First-principles data

## 3C-silicon carbide in F-43m, potassium incorporated on the silicon sublattice (K_Si), defect conc. 1E20/cm3, q = +1, 2 unpaired e⁻, excl. free-carrier scattering
HSE06 (partly with r²SCAN force constants) + T-matrix and Boltzmann transport results
remark: the same calculation in r2SCAN missed its lab check on dopants that give free carriers; leaves out scattering by the defect's spin or reorientation
mode-averaged phonon scattering rate at 2 THz due solely to defect-induced mass disorder: 0.011 ns⁻¹
mode-averaged phonon scattering rate at 3 THz due solely to defect-induced mass disorder: 0.060 ns⁻¹
mode-averaged phonon scattering rate at 4 THz due solely to defect-induced mass disorder: 0.22 ns⁻¹
mode-averaged phonon scattering rate at 6 THz due solely to defect-induced mass disorder: 1.9 ns⁻¹
mode-averaged phonon scattering rate at 8 THz due solely to defect-induced mass disorder: 13 ns⁻¹
mode-averaged phonon scattering rate at 12 THz due solely to defect-induced mass disorder: 18 ns⁻¹